## amorphous Si$_{3}$N$_{4}$ (NH$_{2}$: 4.3 nm⁻², NH: 4.3 nm⁻²), O atom (in C6O6W; bonded to C; 3.0 Å above the adsorbate-free surface's top heavy atom; one of 4 alike) of reacted W(CO)6 (inserted into a surface Si-N bond), surface coverage 0.86 nm⁻²
HSE06 ΔSCF on r²SCAN+rVV10 geometries results
remark: its lab check passed, but had no case like this; one small patch, and a learned potential made the glass; the surface is metastable, as it has a lower form; other products may be lower
O 1s XPS binding energy referred to the vacuum level of the surface before adsorption and calibrated to a single measured peak: 536.92 eV

## Ag_1 on Al(111)
r²SCAN+rVV10 results
remark: this method missed its lab check on barriers
hopping barrier along the easiest diffusion direction: 0.076 eV

## gas-phase reaction Cr(CO)5(py) → Cr(CO)4(py) + CO, py: pyridine
a collision-limit estimate on ωB97M-V//PBE0-D3(BJ) results
remark: not checked against measurements
maximum possible log10 k∞ at 200 °C, k∞ in s⁻¹: 3.3
maximum possible log10 k∞ at 300 °C, k∞ in s⁻¹: 6.0
maximum possible log10 k∞ at 400 °C, k∞ in s⁻¹: 7.9

## wurtzite AlN, (0001) film at +3% biaxial strain
PBEsol results
remark: the same calculation in r2SCAN+rVV10 missed its lab check
ε$_{∞}$ perpendicular to c: 4.64
electronic dielectric constant along [0001]: 4.83

## non-crystalline Ta$_{2}$O$_{5}$ with 4.7 surface OH groups per square nanometer, reaction O-H* + Mo(NtBu)2(NMe2)2 → O-Mo(NtBu)(NHtBu)(NMe2)2* (Mo(NtBu)2(NMe2)2 = bis(tert-butylimido)bis(dimethylamido)molybdenum), surface cell area 1.27 nm²
optB88-vdW//r²SCAN+rVV10 results
remark: not checked against measurements; one patch of a glass that a learned potential made; the slab has a lower form
ΔE, separated reactants → adsorbed products: -2.09 eV

## bare Cu(111), O atom (in O3Ru; bonded to Ru, and to 3 Cu of the surface; one of 2 alike) of the adsorbed product of the step RuO4 → RuO3* + O*, coverage 1.14 per nm²
PBEsol ΔSCF on r²SCAN+rVV10 geometries results
remark: not checked against measurements; the product may have lower forms
ΔE$_{B}$(O 1s) relative to Ru-bonded O in RuO$_{4}$ gas with the surface's pre-adsorption work function added: -4.37 eV

## heavily doped Ge (Fd-3m) with Al substituting for 0.781% of the host atoms (3.4×10²⁰ cm⁻³), periodic dopants in charge state q = 0, undoped lattice parameters from r2SCAN, w/o SOC, CB edge taken as E$_{c}$(L)
TASK on r²SCAN geometries results
remark: not checked against measurements
number of free holes per dopant atom: 1

## Al$_{3}$Sc (Pm$\bar{3}$m), freestanding 4.01-nm-thick (111)-oriented thin film, 17 ML thick
r2SCAN results
relaxed interlayer spacing d_1,2 (layers numbered from the top): 2.420 angstrom
relaxed interlayer spacing d_2,3 (layers numbered from the top): 2.383 angstrom
relaxed interlayer spacing d_3,4 (layers numbered from the top): 2.360 angstrom

## CuAl$_{2}$ (I4/mcm), substitutional Zr on the Al site
r2SCAN results
Zr magnetic moment: 0.0 μB
defect relaxation volume: 7.8 Å3
d$_{min}$(Zr-Al): 2.79 angstrom
d$_{min}$(Zr-Cu): 2.85 angstrom

## single hydrogen atom at an oxygen vacancy site in amorphous In-Ga-Zn oxide, cation ratio In:Ga:Zn = 3:1:1, Fermi level at the conduction-band minimum, relative to ½O$_{2}$ and ½H$_{2}$
r2SCAN results
remark: a learned potential made the glass; not checked against measurements; some of its traps are shallow in r2SCAN, and may ionise in a larger cell
formation energy standard deviation among defect sites, charge -1: 0.66 eV

## the first transition state in the aqueous cleavage of the Si-O bond of Si(OH)2F-OSiH3 (a cluster model of SiO2) by acid hydrolysis with H3O⁺, 3 further explicit waters, etchant at 1 mol/L, associative path; at this point: Si-O forms
ωB97M-V/SMD//B3LYP-D4 results
Wiberg bond index of the Si–O bond to the leaving group: 0.72
IAO charge on the central Si atom: 1.97 e
intrinsic atomic orbital (IAO) charge of the departing oxygen: -1.02 e
Wiberg bond index (WBI) for the incipient Si–O bond: 0.22

## NiAl (Pm$\bar{3}$m), vacancy-assisted Rh migration, at an Al lattice site with a paired Al vacancy, rich limits bounded by the pure elements or by spontaneously forming vacancies, no competing compounds included
r2SCAN results
remark: this method missed its lab check; a lower, disordered structure isn't counted; an upper bound; diffusion in real samples may be far faster
diffusion activation energy at the equilibrium vacancy concentration under Ni-rich conditions: 2.98 eV
diffusion activation energy at the equilibrium vacancy concentration under Al-rich conditions: 4.04 eV

## fourth transition state in the aqueous cleavage of the Si-O bond of SiF3-OSi(OH)3 (a cluster model of SiO2) by F⁻ with NH4⁺, 3 further explicit waters, etchant at 1 mol/L, its parts already together, associative path; at this point: H transfer
ωB97M-V/SMD//B3LYP-D4 results
Wiberg bond index of the Si–O bond to the leaving group: 0.41
IAO charge on the central Si atom: 1.96 e
intrinsic atomic orbital (IAO) charge of the departing oxygen: -0.92 e

## an isolated pair of neutral Li and Hg atoms, lowest electronic state found, relative to the separate atoms
scalar-relativistic LDA results
remark: not checked against measurements
energy relative to the separated atoms at R = 1.5 Å: 5.526 eV
energy relative to the separated atoms at R = 1.6 Å: 3.829 eV
energy relative to the separated atoms at R = 1.8 Å: 1.768 eV
energy relative to the separated atoms at R = 2 Å: 0.629 eV
energy relative to the separated atoms at R = 2.2 Å: 0.057 eV
energy relative to the separated atoms at R = 2.4 Å: -0.209 eV

## Sr-doped polar orthorhombic Hf$_{0.5}$Zr$_{0.5}$O$_{2}$ (Pca2₁) with Sr on 3.12% of cation sites and charge-compensating vacancies on 1.56% of O sites, (001) thin film under +1% epitaxial strain, equal biaxial, one Zr$_{16}$Hf$_{15}$SrO$_{63}$ SQS supercell, single-domain, Cartesian 1 along the longest lattice vector of the polar cell, 3 along +P with fluorite as the zero of polarization
r²SCAN+rVV10 results
remark: not checked against measurements
d$_{33}$,eff of a clamped film along the film normal: -4.97 pm/V

## Ge (Fd$\bar{3}$m), (111) cleavage with H occupying interstitial sites on the fracture plane, hydrogen sheet concentration 3.58/nm², equivalent to 1 in every 2 primitive planar cells, neutral supercell, split at an interlayer distance of 2.46 Å and then relaxed, H on the exposed face
r2SCAN results
partial charge on hydrogen from Bader analysis: -0.30 e
d$_{min}$(H-Ge): 1.542 angstrom
height of hydrogen relative to the outermost substrate atom: 1.49 angstrom
H magnetic moment: 0.00 μB